Simulation summary

* Cd2SSe in R3m, R3m ordering, 38% unlike pairs: PBE energy relative to the R3m ordering with 25% unlike pairs 0.164 meV per atom
* CuPt-ordered Ga2PAs in R3m, R3m ordering, 50% unlike pairs: GFN1-xTB (tight binding) energy relative to the R3m ordering with 25% unlike pairs -5.951 meV per atom
* In5Al3P8 in R3m, R3m ordering, 38% unlike pairs: GFN1-xTB (tight binding) energy relative to the R3m ordering with 25% unlike pairs -47.28 meV per atom
* GaAlP2 in R3m, R3m ordering, 50% unlike pairs: MACE-MPA-0 (machine-learned potential) energy relative to the R3m ordering with 25% unlike pairs 2.351 meV per atom